DFT results

- conversion of adsorbed CH₃C(CH)CHC(CH₃)CH₂O and adsorbed oxygen into adsorbed CH₃C(C)CHC(CH₃)CH₂O and adsorbed OH on Ru(101̄1): r2SCAN+rVV10//rev-vdW-DF2 (remark: the same calculation in rev-vdW-DF2 missed its lab check) E_act vs. separately adsorbed reactants 1.48 eV
- (101)-oriented α-cristobalite SiO₂ with a starting surface fluorine density of 4.9 atoms/nm² and HF then adsorbed to 4.9 molecules/nm², surface unit cell of 1.63 nm²: HSE06//r2SCAN+rVV10 (remark: a rebuilt layer, which a real surface needn't reach) vacuum level offset between the modified and unmodified surfaces (modified minus unmodified), referenced to the bulk-like region of the slab -0.43 eV